Simulation summary

HSE run on trigonal RbKTeF6 [P3], neutral copper interstitial (Cu_i), 27-atom supercell finished: calculated HOMO-LUMO energy gap ΔEHL = 2.776 eV, M_tot per cell = 1 Bohr magnetons, maximum local spin moment = 0.598 Bohr magnetons